Simulation summary

NaCl-type neodymium monosulfide, uniaxially strained by +1.2% along [001]
functional: DFT (PBEsol)
mean density of states in a window of roughly ±0.2 eV centred on EF: 1.724 states/eV per atom
mean carrier speed at the Fermi energy: 1.511 10⁵ m/s
spin polarisation of the electronic states near the Fermi level: 85.63 %
highest spin moment of any atom: 3.709 μ_B

LiScFe2O4 [P4/mmm], at 2 GPa
functional: DFT (PBE)
mean density of states in a window of roughly ±0.2 eV centred on EF: 0.453 states/eV per atom
spin polarisation of the electronic states near the Fermi level: -58.91 %
highest spin moment of any atom: 2.542 μ_B